In(acac)3 adsorbed on hydroxylated bixbyite In2O3(111), with 3.4 bridging OH per nm², intact molecule, surface coverage 0.56 nm^-2 by r²SCAN+rVV10 (remark: partly dissociated, with a bond stretched by over 18%; a bond of the surface opens) -> largest adsorption-induced change in C-O bond length 0.144 Å, maximum adsorption-induced C–C bond length change 0.106 Å